[rev-vdW-DF2//r²SCAN+rVV10] Ta(110) with 0.8 Br per nm² on its terrace, etch step *TaBr4 + *Br → TaBr5(g) (the Ta is an adatom, and takes Br from the terrace), 1.23 nm² cell (remark: not checked against measurements; its electronic state is in doubt): E_rxn to the adsorbed product (lowest-energy configuration found) = 0.73 eV, desorption energy of the gaseous product from its lowest adsorbed form found = 5.68 eV